## fluorite-type CoSi2, Cr incorporated on the Co sublattice (CrCo)
RPBE results
remark: not checked against measurements
highest slope of formation energy vs. tensile strain among defect orientations, uniaxial stress along [100]: 37 meV/%